Computed values

[DFT (LDA)] (10-10) trigonal Ta2NbC3 surface in P-3m1, #164, 8.1 Å film: surface energy per unit area = 3.9 J m-2
[DFT (PBE)] MgDy in Pm-3m: calculated E_gap = 0.0 eV
[rev-vdW-DF2] 2H beta-gallium selenide, sheet, 3 layers: conduction band minimum below the vacuum level = 4.3 eV [measured: GaSe (phase not stated): electron affinity = 3.35 eV]
[PET-OMAD-S (machine-learned potential)] rutile titanium dioxide, Nb_Ti, 1 in 8: energy of substitution = 1.3 eV